{"compound": "gas-phase dissociative ionization e⁻ + MoCp2Me → MoCpMe⁺ + Cp + 2 e⁻", "method": "ωB97M-V//ωB97X-D3(BJ)", "remark": "not checked against measurements", "thermochemical threshold energy at 0 K [eV]": 10.35}
{"compound": "pristine W(110) surface", "system": "reaction aniline → NHPh* + H* (dissociative adsorption), 1.13 nm² surface cell", "method": "transition-state theory on rev-vdW-DF2//r2SCAN+rVV10", "remark": "r2SCAN+rVV10 missed its lab check on barriers", "log10 of the rate constant of crossing the barrier in s⁻¹ (from the adsorbed state, 100 °C)": 3.5, "log10 of the rate constant of crossing the barrier in s⁻¹ (from the adsorbed state, 200 °C)": 5.6, "log10 of the rate constant of crossing the barrier in s⁻¹ (from the adsorbed state, 300 °C)": 7.0, "log10 of the rate constant of crossing the barrier in s⁻¹ (from the adsorbed state, 400 °C)": 7.9}
{"compound": "elementary step CHICO* + O* → CICO* + OH* on Ru(0001)", "method": "harmonic transition-state theory on r2SCAN+rVV10//rev-vdW-DF2", "remark": "the same calculation in rev-vdW-DF2 missed its lab check on barriers; further bonds break past the saddle", "log10 of the forward rate constant in s⁻¹ (200 °C, per site at unit coverages)": -32.7, "log10 of the forward rate constant in s⁻¹ (300 °C, per site at unit coverages)": -24.3, "log10 of the forward rate constant in s⁻¹ (400 °C, per site at unit coverages)": -18.3}
{"compound": "5-layer stack of BN in Ab Ca Bc Cb Bc stacking", "system": "site letters run upward through the stack, cations lowercase and anions uppercase", "method": "r2SCAN+rVV10", "remark": "not checked against measurements", "mean electrostatic potential at layer 2's atoms minus layer 1's (from the bottom) [mV]": -93.9, "electron transfer upward from layer 1 to layer 2 [×10¹² cm⁻²]": 2.94, "mean electrostatic potential at layer 3's atoms minus layer 2's (from the bottom) [mV]": -119.3, "electron transfer upward from layer 2 to layer 3 [×10¹² cm⁻²]": 3.22, "mean electrostatic potential at layer 4's atoms minus layer 3's (from the bottom) [mV]": -2.7, "electron transfer upward from layer 3 to layer 4 [×10¹² cm⁻²]": -0.01}
{"compound": "nitrogen-on-oxygen substitutional defect in amorphous indium-gallium-zinc oxide (In:Ga:Zn molar ratio of 2:1:3)", "system": "O site, d(O–Zn) = 1.94, 1.97 Å and d(O–In) = 2.12, 2.27 Å in the defect-free cell, E_F = E_CBM, chemical potentials from ½N₂ and ½O₂", "method": "HISS", "remark": "a learned potential made the glass; not checked against measurements, and a related check on crystals missed; a single hole may be bound too weakly; one site in one model", "formation energy (charge 0) [eV]": 5.00}
{"compound": "free-standing (001) slab of monoclinic (P21/c) ZrO₂ with 6 cation layers", "system": "3 H₂O adsorbed on each surface per 27 Å² cell", "method": "HSE06 on r2SCAN+rVV10 geometries", "remark": "not checked against measurements; some molecules are loosely bound and turn easily; sensitive to the arrangement of H; the k-mesh can miss a band edge", "ionisation energy (face with the higher vacuum level) [eV]": 7.91, "ionisation energy (face with the lower vacuum level) [eV]": 6.91, "electron affinity (face with the higher vacuum level) [eV]": 2.55, "electron affinity (face with the lower vacuum level) [eV]": 1.56, "theoretical band gap (counting any surface states) [eV]": 5.36}
{"compound": "F_i in low-density a-InGaZnO₄ (ρ = 5.24 g/cm³)", "system": "E_F at the CBM, referenced to ½F₂", "method": "DD-PBE0", "remark": "a learned potential made the glass; not checked against measurements", "standard deviation over sites of the formation energy (charge -1) [eV]": 0.25}
{"compound": "N₂ precursor or reactant on a fluorinated monoclinic HfO₂(1̄11) surface with 18.3 fluorine atoms per nm²", "system": "molecular adsorption, coverage 0.76 nm⁻²", "method": "r2SCAN+rVV10", "remark": "the surface is metastable, as it has a lower form", "deformation energy of the surface [eV]": 0.06, "deformation energy of the adsorbate [eV]": 0.00, "interaction energy of the deformed adsorbate and surface [eV]": -0.28, "nonlocal dispersion term of the adsorption energy [eV]": -0.14, "zero-point energy change on adsorption [eV]": 0.04, "highest harmonic wavenumber of the adsorbate [cm-1]": 2440}
{"compound": "cubic BAs", "space_group": "F4̄3m", "system": "shear plane (111), shear direction [112̄], remaining stresses zero", "method": "HSE06 on r2SCAN geometries", "remark": "on a coarse k-mesh that may miss the band edges", "band gap (at r2SCAN's highest stress) [eV]": 0.00}
{"compound": "cubic SrTiO₃", "space_group": "Pm3̄m", "system": "Naᵢ defect", "method": "DD-RSH-CAM", "distance from the Na atom to its nearest neighbour, O (charge +1) [Å]": 2.05}
{"compound": "tBuCOOH adsorbed on bare Cu(111)", "system": "coverage 1.14 per nm², intact", "method": "r2SCAN+rVV10", "net Bader charge on the adsorbate [e]": -0.04, "work function change on adsorption [eV]": -1.04}
{"compound": "AlFI₃* → AlFI₂* + I* on Al/Ir-terminated IrAl(110)", "method": "harmonic transition-state theory on rev-vdW-DF2", "remark": "this method missed its lab check on barriers; a bond is so stretched that an adsorbate may be little more than its pieces; the saddle has no imaginary mode on a rigid slab; the barrier may be too low, as DFT didn't follow the whole path", "log10 of the forward rate constant in s⁻¹ (200 °C)": 11.9, "log10 of the forward rate constant in s⁻¹ (300 °C)": 12.0, "log10 of the forward rate constant in s⁻¹ (400 °C)": 12.0}
{"compound": "c-In₂O₃", "system": "N_O defect, charge state q = 0, spin S = 1/2, defect density 1×10²⁰ cm⁻³", "method": "r2SCAN + T-matrix and Boltzmann transport", "remark": "this method missed its lab check; leaves out scattering by the defect's spin or reorientation", "mean phonon-defect scattering rate from the mass change alone (0.5 THz) [ns⁻¹]": 4.6e-06, "mean phonon-defect scattering rate from the mass change alone (1 THz) [ns⁻¹]": 7e-05, "mean phonon-defect scattering rate from the mass change alone (1.5 THz) [ns⁻¹]": 0.00034, "mean phonon-defect scattering rate from the mass change alone (2 THz) [ns⁻¹]": 0.0010, "mean phonon-defect scattering rate from the mass change alone (3 THz) [ns⁻¹]": 0.0037, "mean phonon-defect scattering rate from the mass change alone (4 THz) [ns⁻¹]": 0.0046}
{"compound": "the reaction TiBr3* → TiBr2* + Br* on Si-terminated TiSi(210) (axes b < c < a)", "method": "RPBE//rev-vdW-DF2", "remark": "this method puts whole depositions too far uphill", "reaction energy (each species adsorbed separately) [eV]": 0.29}
{"compound": "beta-Si₃N₄", "system": "Mn_Si defect, μ_tot(q = -1) = 4 μB, μ_tot(q = -2) = 5 μB", "method": "DD-r2SCAN", "remark": "such values missed their lab check", "emission width at 0 K (electron capture at charge -1) [eV]": 0.65, "emission width at 0 K (hole capture at charge -2) [eV]": 0.61}
{"compound": "hydrogen interstitial defect in a-In-Zn-O, In/Zn = 2/1", "system": "S1 (168-atom structural model)", "method": "HISS + transition-state theory with r2SCAN prefactors", "remark": "a learned potential made the glass; the activation energy is too high, to judge by measurements", "log10 of the defect's diffusivity in cm²/s (charge +1, at 100 °C)": -19.9, "log10 of the defect's diffusivity in cm²/s (charge +1, at 200 °C)": -15.7, "log10 of the defect's diffusivity in cm²/s (charge +1, at 300 °C)": -13.0, "log10 of the defect's diffusivity in cm²/s (charge +1, at 400 °C)": -11.1}
{"compound": "wurtzite GaN with Sc on 33.3% of the cation sites", "system": "(0001) film at +2% biaxial strain, one quasi-random Ga32Sc16N48 cell, uniform polarization reversal through the layered hexagonal structure", "method": "LDA", "remark": "not checked against measurements", "switching barrier [meV per formula unit]": 203.0, "energy of the reversed state relative to the start, with the dopants left in place [meV per formula unit]": 0.8}
{"compound": "PH3 adsorbed on Co(0001)", "method": "RPBE//rev-vdW-DF2", "remark": "the same calculation in rev-vdW-DF2 missed its lab check on binding energies; some starts fell apart, so it may be short-lived", "harmonic free energy of adsorption at 10 Pa (200 °C) [eV]": 0.38, "harmonic free energy of adsorption at 10 Pa (300 °C) [eV]": 0.60, "harmonic free energy of adsorption at 10 Pa (400 °C) [eV]": 0.82}
{"compound": "reaction Hf(N(CH3)2)(NH2)* → Hf(N(CH3)2)(NH)* + H* on Hf/N-terminated HfN(100)", "method": "rev-vdW-DF2", "remark": "this method puts whole depositions too far uphill; the program warned about an electronic state", "reaction energy (each species adsorbed separately) [eV]": -0.25}
{"compound": "missing O atom with 2 Cl atoms added, near the boundary of amorphous SiO₂ on amorphous InGaZnO₄", "system": "0.8 Å into the a-InGaZnO₄ from interface 1", "method": "HSE06", "remark": "one site in one model", "net spin moment (charge state +1) [μB]": 1, "largest Hirshfeld spin of one atom, on Cl (charge state +1) [μB]": 0.80}
{"compound": "bare NiSi(010), in the setting Pnma, whose b is the shortest axis", "system": "Cl atom (in Cl2HSi; bonded to Si, and to Ni of the surface) of reacted SiHCl3 (split into Cl2HSi (on Ni and Si) and Cl (on Si)), coverage 0.89 per nm²", "method": "RPBE ΔSCF on r2SCAN+rVV10 geometries", "remark": "not checked against measurements; the thin slab distorts; the surface is metastable, as it has a lower form; other products may be lower", "core-level Cl 2p3/2 binding-energy shift (relative to Cl bonded to Si in gaseous SiHCl3, after adding the adsorbate-free surface's work function) [eV]": -2.40}
{"compound": "HfO₂ (polar orthorhombic, Pca2_1) co-doped with Y on 12.5% and Ce on 6.25% of cation sites, with charge-compensating vacancies on 3.12% of the O sublattice", "system": "fully relaxed, single Hf₂₆Y₄Ce₂O₆₂ SQS", "method": "r2SCAN+rVV10", "remark": "the polar phase is strongly distorted", "effective coordination number of Y": 6.7, "mean bond length of Y [Å]": 2.289, "effective coordination number of Hf": 6.6, "mean bond length of Hf [Å]": 2.128, "effective coordination number of Ce": 7.6, "mean bond length of Ce [Å]": 2.315}
{"compound": "bare Rh(111) surface", "system": "N atom (bonded to 2 C and Sn, and to Rh of the surface; one of 2 alike) of intact adsorbed Sn(NMe2)4, areal coverage of 1.01 per square nanometer", "method": "RPBE ΔSCF on r2SCAN+rVV10 geometries", "remark": "not checked against measurements; partly dissociated, with a bond stretched by over 18%; at best metastable, as a reacted form is lower", "core-level N 1s binding-energy shift (relative to N bonded to 2 C and Sn in gaseous Sn(NMe2)4, after adding the adsorbate-free surface's work function) [eV]": -0.73}
{"compound": "the gas-phase dissociative ionization e⁻ + Si(NH2)(NMe2)2 → Si(NH2)(NMe2) + NMe2⁺ + 2 e⁻", "method": "B2GP-PLYP-D3(BJ)//ωB97X-D3(BJ)", "remark": "not checked against measurements; a ground state's spin is unsure; the ion is taken intact, though it has a lower isomer", "thermochemical threshold energy at 0 K [eV]": 10.68}